compound & symmetry & system & theory & remark & result \\
\hline
CsRb$_{2}$Au$_{3}$SbAs & R3m, No. 160 & - & PET-OMat-S (machine-learned potential) & - & volume 34.9 Å3/atom \\
Ti$_{3}$SiC & Cmcm, No. 63 & Zr at the Ti position (ZrTi) (14-fold site), substituted fraction x = 1/18 & DFT-LDA & doubtful: it includes the strain energy of another functional's geometry & ΔE$_{sub}$ 0.32 eV \\
BaGa$_{4}$O$_{7}$ & Pmn2$_{1}$, No. 31 & Zn at the Ga position (ZnGa) (site 2 of 2), substituted fraction x = 1/16 & HSE & - & calculated largest eigenvalue gap in the neighborhood of the Fermi level 2.604 eV; calculated energy separation between the highest filled and lowest empty states 1.815 eV; net magnetic moment of the simulation cell (spin only) 1 Bohr magnetons; max. atomic spin moment m$_{s}$ 0.779 Bohr magnetons \\
β-Ge$_{3}$N$_{4}$ & - & Fe at the Ge position (FeGe), substituted fraction x = 1/18 & CAM-B3LYP & doubtful & calculated largest eigenvalue gap in the neighborhood of the Fermi level 3.983 eV \\
AgSnF$_{6}$ & P-1, No. 2 & neutral F self-interstitial (F$_{i}$), calculated in a cell of 32 atoms & BEEF-vdW & - & density of states within about 0.4 eV of the Fermi energy 0.411 states/eV per atom \\
Nb$_{2}$PtNi & P4/mmm, No. 123 & neutral Pt vacancy (VPt), vs. pure elements, 32 atoms/cell & GGA-PBEsol & - & formation energy E$_{f}$ 3.75 eV \\
CdGa$_{2}$SnO$_{6}$ & C2/c, No. 15 & - & GGA-PBEsol & - & conduction-band effective mass 0.25 m_e \\
Bi$_{2}$Sb$_{4}$Se$_{9}$ & P-1, No. 2 & - & HSE12 & - & calculated VBM–CBM gap 0.74 eV \\
BaMgAu$_{2}$Al$_{2}$ & P-3m1, No. 164 & - & HSE & - & density of states within about 0.4 eV of the Fermi energy 0.353 states/eV per atom \\
Ga$_{4}$B$_{2}$N$_{4}$AsP & Cm, No. 8 & - & r2SCAN+rVV10 & doubtful & reciprocal of the direction-averaged inverse hole effective mass 0.313 m_e \\
YAlO$_{3}$(001) & Pnma, No. 62 & 7.7 Å thick layer & BEEF-vdW & - & ionisation energy 6.53 eV \\
YFe2O6 & P-31m & - & r²SCAN & - & volume 11.0 Å3/atom \\
ordered Sn$_{0.5}$Ge$_{0.5}$Se$_{2}$ & P-42c, No. 112 & - & GGA-PBEsol & - & bulk elastic modulus 21 GPa \\
Hf$_{5}$MnRh$_{4}$(110) & P4/mmm, No. 123 & 9.0 Å thick layer & HSE & doubtful: it includes the strain energy of another functional's geometry & surface formation energy 1.26 J/m^2 \\
CuIn$_{4}$ & C2/m, No. 12 & neutral N interstitial (N$_{i}$), supercell of 30 atoms, under indium-rich conditions & r2SCAN+rVV10 & doubtful: it includes the strain energy of another functional's geometry & formation energy E$_{f}$ 0.89 eV \\
monoclinic CsO8P2Ta & C2/m & substitutional Cl impurity at the O site (ClO) (site 2 of 3), 1-in-24 replacement & GGA-PBEsol & - & ΔE$_{sub}$ 3.36 eV \\
TaPtSi & Pnma, No. 62 & - & BLYP & - & calculated VBM–CBM gap 0.00 eV \\
Al$_{2}$CS & I-42d, No. 122 & As at the S position (AsS), substituted fraction x = 1/10 & GGA-PBEsol & doubtful & net magnetic moment of the simulation cell (spin only) 0.250 Bohr magnetons; max. atomic spin moment m$_{s}$ 0.044 Bohr magnetons \\
Cu$_{4}$CrFeSn$_{2}$S$_{8}$ & I-4m2, No. 119 & - & HSE & - & net magnetic moment μ 0.50 μB per atom \\
Te$_{2}$Se & P6$_{3}$mc, No. 186 & two-dimensional crystal, layer count 1 & LDA (VWN) & - & conduction-band effective mass 0.09 m_e \\
Pt$_{2}$ZnGa$_{2}$ & P4/mbm, No. 127 & - & r2SCAN+SOC & doubtful: it includes the strain energy of another functional's geometry & heat of formation -0.49 eV atom⁻¹ \\
Zr2Ni2Au & P4/mbm & - & GGA-PBEsol & without LO-TO splitting & ω$_{max}$(Γ) 273 cm^-1 \\
LaCu$_{2}$P$_{2}$(11-20) & P-3m1, No. 164 & 7.9 Å thick layer & DFT-LDA & - & work function Φ 4.16 eV \\
ScPd$_{2}$Zn$_{3}$ & P6/mmm, No. 191 & Au at the Zn position (AuZn), substituted fraction x = 1/18 & r²SCAN & - & density of states within about 0.4 eV of the Fermi energy 0.507 states/eV per atom \\